Computed values

- Ac2MgHfS6 (actinium magnesium hafnium sulfide) in P2_1/c: r2SCAN+rVV10 elastic shear modulus 36 GPa, Young's modulus E 93 GPa
- Zn2ScTe4 in P-3m1: r2SCAN+rVV10 elastic shear modulus 8.1 GPa, Young's modulus E 22.8 GPa